Compound & Theory & Remark & Result \\
\hline
body-centered cubic K (110)/cubic K$_2$Pt (110) junction & r²SCAN+rVV10 & this method failed a lab check: work of separation & ideal work of separation 0.347 J/m2 \\
cubic TaC (100)/GaSe (0001) [P6$_3$/mmc] junction & r²SCAN+rVV10 & this method failed a lab check: work of separation & ideal work of separation 0.607 J/m2 \\
tetragonal Sn (101)/hexagonal MgB$_2$ (10$\bar{1}$1) junction & r²SCAN+rVV10 & - & ideal work of separation 1.46 J/m2; minimum interfacial distance 2.36 angstrom; Φ(Sn) − Φ(MgB$_2$) 0.423 eV \\
Ni (111)/SrMoO$_4$ (001) (scheelite structure) & r²SCAN+rVV10 & this method failed a lab check: a work of adhesion's change between two substrates & ideal work of separation 0.800 J/m2; work of adhesion (capped at twice the metal surface energy) 0.804 J/m2; θ$_c$ 132 ° \\
tetragonal WSi$_2$ (001)/cubic ScSb (100) junction & r²SCAN+rVV10 & - & ideal work of separation 1.49 J/m2; minimum interfacial distance 2.65 angstrom; Φ(WSi$_2$) − Φ(ScSb) 0.301 eV \\
P213 RhSi(111) on Fm-3m Cu(111) & r²SCAN+rVV10 & - & ideal work of separation 3.35 J/m2; minimum interfacial distance 2.30 angstrom; Φ(RhSi) − Φ(Cu) 0.0575 eV \\
hexagonal InN (11$\bar{2}$0)/NaCl-type KH (110) junction & r²SCAN+rVV10 & - & ideal work of separation 1.12 J/m2; minimum interfacial distance 1.91 angstrom; interface dipole (ID) 3.08 eV \\
P63/mmc Hf(10-10) on P-3m1 Ti2O(0001), fit 4 & r²SCAN+rVV10 & - & ideal work of separation 3.82 J/m2; minimum interfacial distance 2.64 angstrom; Φ(Hf) − Φ(Ti$_2$O) -0.915 eV \\